Crystal  Theory  Remark  O vacancy filling energy standard deviation across sites (½N2 as the source, initial charge +2, final charge -1, Fermi energy at the CBM) [eV]
N on O's site in amorphous Ga-Zn oxide (Ga:Zn = 5:1)  HISS  a learned potential made the glass; not checked against measurements, and a related check on crystals missed; the sites that gave a value needn't be typical  0.84